GLLB-SC run on Ca₂TeSe₂ [I4/mmm], at the lattice parameters of Ba₂TeSe₂ finished: theoretical band gap = 1.43 eV
evGW0@r2SCAN run on C18H14O2Se2 [P-1], +1.5% biaxial strain in the (010) plane, other dimensions held finished: theoretical band gap = 2.22 eV
HSE12s run on Sr₄PbSeI₂ [P2/m] finished: theoretical band gap = 0.24 eV
r²SCAN run on CaAg₆Ge₂ [P4/mmm], at the lattice parameters of CaAg₆Sn₂ finished: theoretical band gap = 0.00 eV
DD-r2SCANH run on ordered Cd₀.₂₅Mg₀.₇₅Se₀.₅Te₀.₅ [R3m] finished: theoretical band gap = 2.75 eV
HSE run on Rb₂AgTlF₆ [Fm3̄m] finished: theoretical band gap = 1.94 eV
WC run on Ag2CuAsO4 [P1] (remark: doubtful: the gap is so narrow that the bands may be crossed or inverted) finished: theoretical band gap = 0.12 eV
OFR2 run on AuTaS₃ [Cmcm], at 4 GPa finished: theoretical band gap = 0.00 eV
HSE run on ordered Ta₀.₅Nb₀.₅Mo [Pmmm] finished: theoretical band gap = 0.00 eV
HSE run on Cu₂ZnGaTe₄ [Aem2] finished: theoretical band gap = 0.00 eV
vdW-DF-C09 run on C₁₂H₂₀CoN₂O₁₂ [C2/m] finished: theoretical band gap = 0.27 eV
DD-PBE0+SOC run on C₁₆H₁₁BrO [P2₁/c], at 0.5 GPa finished: theoretical band gap = 3.61 eV